Computed values

formula	theory	length of the breaking Hf-F bond in the transition state [Å]	imaginary frequency of the transition state (magnitude, rigid slab) [cm⁻¹]	net charge on the adsorbate at the saddle point (Bader partitioning) [e]	ZPVE correction to the forward barrier height [eV]
HfH(NH)F* → HfH(NH)* + F* on Hf/N-terminated HfN(100)	rev-vdW-DF2	3.61	96	-1.28	-0.04